DFT results

compound, system, theory, remark, Bader effective charge of that N [e]
O-site N in amorphous Ga-Zn mixed oxide ([Ga]:[Zn] = 1:5), "0 charge state, N coordinated by two Ga (1.87, 1.89 Å) and one Zn (1.95 Å)", r2SCAN, a learned potential made the glass, -1.20